1. TaMoS4 (space group Amm2, no. 38): r2SCAN+D3(BJ) density of states within about 0.4 eV of the Fermi level 0.335 states/eV per atom